Computed values

A complex of germanium replacing silicon and nitrogen replacing oxygen (Ge_{Si}–N_{O}) in alpha-quartz SiO₂ (charge +1, C1 symmetry, atom: the defect's N, with 1 Si and 1 Ge as neighbours) was studied in r2SCAN, where its bond angle Si-N-Ge equals 152 degrees.